DFT results

tetragonal RbHI2 [I4/mcm] | MACE-MPA-0 (machine-learned potential) | elastic stiffness constant C44 3.89 GPa | ν (Hill average) 0.266 | longitudinal acoustic velocity (polycrystalline average) 2.163 km s⁻¹ | transverse sound velocity v_t of the polycrystalline aggregate 1.221 km s⁻¹ | Debye temperature (elastic) 118.7 K
trigonal SnSb4Te7 [P-3m1] | LDA | elastic stiffness constant C44 41.52 GPa | ν (Hill average) 0.236
Mg4RhAu [P4/mmm] | PET-OMAD-S (machine-learned potential) | elastic stiffness constant C44 60.38 GPa | ν (Hill average) 0.274 | longitudinal acoustic velocity (polycrystalline average) 4.245 km s⁻¹ | transverse sound velocity v_t of the polycrystalline aggregate 2.368 km s⁻¹ | Debye temperature (elastic) 302.5 K
tetragonal InSnCu2Au2 [I4mm] | MACE-MPA-0 (machine-learned potential) | elastic stiffness constant C44 21.09 GPa | ν (Hill average) 0.383 | longitudinal acoustic velocity (polycrystalline average) 3.103 km s⁻¹ | transverse sound velocity v_t of the polycrystalline aggregate 1.354 km s⁻¹ | Debye temperature (elastic) 171.6 K
tetragonal HgPb6Se7 [I4/mmm] | GFN1-xTB (tight binding) | elastic stiffness constant C44 12.56 GPa | ν (Hill average) 0.304
rhombohedral GaZnSrBa [R3m] | PET-OMat-S (machine-learned potential) | elastic stiffness constant C44 1.43 GPa | ν (Hill average) 0.401
tetragonal HgBeSi2P4 [I-4] | PET-MAD-S 1.6 (machine-learned potential) | elastic stiffness constant C44 66.64 GPa | ν (Hill average) 0.254 | longitudinal acoustic velocity (polycrystalline average) 6.077 km s⁻¹ | transverse sound velocity v_t of the polycrystalline aggregate 3.489 km s⁻¹ | Debye temperature (elastic) 433.5 K
cubic Sn2Rh [Fm-3m] | HSE06 | elastic stiffness constant C44 31.75 GPa | ν (Hill average) 0.368 | longitudinal acoustic velocity (polycrystalline average) 4.271 km s⁻¹ | transverse sound velocity v_t of the polycrystalline aggregate 1.950 km s⁻¹ | Debye temperature (elastic) 237.2 K
rhombohedral HgCd3S2Se2 [R3m] | Stillinger-Weber (force field) | elastic stiffness constant C44 29.07 GPa | ν (Hill average) 0.271 | longitudinal acoustic velocity (polycrystalline average) 4.106 km s⁻¹ | transverse sound velocity v_t of the polycrystalline aggregate 2.301 km s⁻¹ | Debye temperature (elastic) 256.4 K
CaAgAl6 [P4/mmm] | PET-OMat-S (machine-learned potential) | elastic stiffness constant C44 30.63 GPa | ν (Hill average) 0.332 | longitudinal acoustic velocity (polycrystalline average) 5.462 km s⁻¹ | transverse sound velocity v_t of the polycrystalline aggregate 2.738 km s⁻¹ | Debye temperature (elastic) 335.6 K
tetragonal BaRbSb [P4/nmm] | PET-OMat-S+D3(BJ) (machine-learned potential) | elastic stiffness constant C44 4.81 GPa | ν (Hill average) 0.318 | longitudinal acoustic velocity (polycrystalline average) 2.546 km s⁻¹ | transverse sound velocity v_t of the polycrystalline aggregate 1.316 km s⁻¹ | Debye temperature (elastic) 119.2 K
tetragonal LiNaTeO4 [I-4] | MACE-MPA-0 (machine-learned potential) (remark: doubtful: it relaxed to a cell whose proportions differ from the given one's by over 8%) | elastic stiffness constant C44 14.07 GPa | ν (Hill average) 0.324 | longitudinal acoustic velocity (polycrystalline average) 3.915 km s⁻¹ | transverse sound velocity v_t of the polycrystalline aggregate 1.996 km s⁻¹ | Debye temperature (elastic) 258.3 K
tetragonal Al3GaIn4As8 [I-4m2] | PET-MAD-S 1.6+D3(BJ) (machine-learned potential) | elastic stiffness constant C44 42.23 GPa | ν (Hill average) 0.287 | calculated Vickers hardness (empirical relation) 4.768 GPa | longitudinal acoustic velocity (polycrystalline average) 4.599 km s⁻¹ | transverse sound velocity v_t of the polycrystalline aggregate 2.514 km s⁻¹ | Debye temperature (elastic) 285.0 K
tetragonal Ta2SrSi2C [P4/mmm] | MACE-MPA-0 (machine-learned potential) | elastic stiffness constant C44 53.54 GPa | ν (Hill average) 0.279 | longitudinal acoustic velocity (polycrystalline average) 5.196 km s⁻¹ | transverse sound velocity v_t of the polycrystalline aggregate 2.877 km s⁻¹ | Debye temperature (elastic) 364.3 K
trigonal B2Al4Sb5As [P3m1] | PET-OMAD-S (machine-learned potential) | elastic stiffness constant C44 29.30 GPa | ν (Hill average) 0.275 | calculated Vickers hardness (empirical relation) 5.021 GPa | longitudinal acoustic velocity (polycrystalline average) 4.795 km s⁻¹ | transverse sound velocity v_t of the polycrystalline aggregate 2.671 km s⁻¹ | Debye temperature (elastic) 306.4 K
HfNiCuIn [F-43m] | r²SCAN | elastic stiffness constant C44 87.24 GPa | ν (Hill average) 0.322 | longitudinal acoustic velocity (polycrystalline average) 4.560 km s⁻¹ | transverse sound velocity v_t of the polycrystalline aggregate 2.336 km s⁻¹ | Debye temperature (elastic) 312.6 K
trigonal ZnBaOTe [P3m1] | PET-MAD-S 1.6 (machine-learned potential) | elastic stiffness constant C44 20.30 GPa | ν (Hill average) 0.317 | longitudinal acoustic velocity (polycrystalline average) 3.612 km s⁻¹ | transverse sound velocity v_t of the polycrystalline aggregate 1.871 km s⁻¹ | Debye temperature (elastic) 212.3 K
BaGa2Po4 [I422] | PET-MAD-S 1.6 (machine-learned potential) | elastic stiffness constant C44 14.99 GPa | highest Gamma-point phonon wavenumber of the calculated cell 206.8 cm⁻¹ | ν (Hill average) 0.267 | longitudinal acoustic velocity (polycrystalline average) 2.417 km s⁻¹ | transverse sound velocity v_t of the polycrystalline aggregate 1.363 km s⁻¹ | Debye temperature (elastic) 134.2 K
rhombohedral ZnSiO3 [R3c] | rigid-ion Morse (force field) | elastic stiffness constant C44 50.65 GPa | ν (Hill average) 0.325 | longitudinal acoustic velocity (polycrystalline average) 7.388 km s⁻¹ | transverse sound velocity v_t of the polycrystalline aggregate 3.758 km s⁻¹ | Debye temperature (elastic) 606.2 K
rhombohedral Al2CaAs2 [R-3m] | LDA | elastic stiffness constant C44 40.09 GPa | ν (Hill average) 0.237 | longitudinal acoustic velocity (polycrystalline average) 5.792 km s⁻¹ | transverse sound velocity v_t of the polycrystalline aggregate 3.401 km s⁻¹ | Debye temperature (elastic) 398.9 K
rhombohedral AgCaSCl [R-3m] | PET-OMat-S+D3(BJ) (machine-learned potential) | elastic stiffness constant C44 15.69 GPa | ν (Hill average) 0.290 | longitudinal acoustic velocity (polycrystalline average) 3.715 km s⁻¹ | transverse sound velocity v_t of the polycrystalline aggregate 2.021 km s⁻¹ | Debye temperature (elastic) 237.2 K
tetragonal Hg5S4Te [I-4m2] | SevenNet-0 (machine-learned potential) | elastic stiffness constant C44 4.76 GPa | ν (Hill average) 0.425 | longitudinal acoustic velocity (polycrystalline average) 2.712 km s⁻¹ | transverse sound velocity v_t of the polycrystalline aggregate 0.980 km s⁻¹ | Debye temperature (elastic) 108.0 K
Ti3RhZn2 [P4mm] | PET-OMat-S (machine-learned potential) | elastic stiffness constant C44 87.91 GPa | ν (Hill average) 0.338
cubic Al2AuPt [Fm-3m] | PBEsol | elastic stiffness constant C44 60.31 GPa | ν (Hill average) 0.436
tetragonal AuCuTi [I4mm] | MACE-MPA-0 (machine-learned potential) | elastic stiffness constant C44 69.32 GPa | ν (Hill average) 0.349
Ta2NiAl3 [R-3m] | EAM (force field) (remark: doubtful: it relaxed to a cell whose proportions differ from the given one's by over 8%) | elastic stiffness constant C44 33.62 GPa | ν (Hill average) 0.366 | longitudinal acoustic velocity (polycrystalline average) 4.444 km s⁻¹ | transverse sound velocity v_t of the polycrystalline aggregate 2.041 km s⁻¹ | Debye temperature (elastic) 272.0 K
Cd3BeN2O [P4/mmm] | SevenNet-0 (machine-learned potential) | elastic stiffness constant C44 26.93 GPa | ν (Hill average) 0.372 | longitudinal acoustic velocity (polycrystalline average) 4.792 km s⁻¹ | transverse sound velocity v_t of the polycrystalline aggregate 2.162 km s⁻¹ | Debye temperature (elastic) 307.7 K
tetragonal W3Nb2Al [P4/mmm] | PET-MAD-S 1.6 (machine-learned potential) | elastic stiffness constant C44 69.65 GPa | ν (Hill average) 0.324 | longitudinal acoustic velocity (polycrystalline average) 4.715 km s⁻¹ | transverse sound velocity v_t of the polycrystalline aggregate 2.405 km s⁻¹ | Debye temperature (elastic) 315.8 K
rhombohedral Cu4InLa3O8 [R-3m] | PET-OMAD-S (machine-learned potential) | elastic stiffness constant C44 28.38 GPa | highest Gamma-point phonon wavenumber of the calculated cell 663.1 cm⁻¹ | LaCuO2–InCuO2 mixing energy (R-3m endmembers as reference) 30.05 meV/atom | ν (Hill average) 0.411 | longitudinal acoustic velocity (polycrystalline average) 5.614 km s⁻¹ | transverse sound velocity v_t of the polycrystalline aggregate 2.186 km s⁻¹
tetragonal Sn2CdBeP4 [I-4] | PET-OMAD-S (machine-learned potential) | elastic stiffness constant C44 44.49 GPa | ν (Hill average) 0.290 | longitudinal acoustic velocity (polycrystalline average) 5.006 km s⁻¹ | transverse sound velocity v_t of the polycrystalline aggregate 2.725 km s⁻¹ | Debye temperature (elastic) 322.4 K
LuZrN2 [R-3m] | MACE-MPA-0 (machine-learned potential) | elastic stiffness constant C44 164.9 GPa | ν (Hill average) 0.198 | longitudinal acoustic velocity (polycrystalline average) 6.652 km s⁻¹ | transverse sound velocity v_t of the polycrystalline aggregate 4.083 km s⁻¹ | Debye temperature (elastic) 576.5 K
tetragonal Pd5FeV2 [I4/mmm] | SevenNet-0 (machine-learned potential) | elastic stiffness constant C44 58.09 GPa | ν (Hill average) 0.381 | longitudinal acoustic velocity (polycrystalline average) 4.725 km s⁻¹ | transverse sound velocity v_t of the polycrystalline aggregate 2.069 km s⁻¹ | Debye temperature (elastic) 285.5 K